[r²SCAN+rVV10] polar o-phase (Pca21) ZrO2 (111) film with 3 layers of metal ions and vacuum on both sides, polar axis c, with 4 H2O taken up on each face per 46 Å² cell (remark: not checked against measurements): polar displacement in the film's middle as a share of the bulk's (along the bulk's direction) = 70 %, polar displacement of the cations relative to the anions in the film's middle (in-plane magnitude) = 0.200 Å, polar displacement of the cations relative to the anions in the film's middle (toward the positive face) = 0.067 Å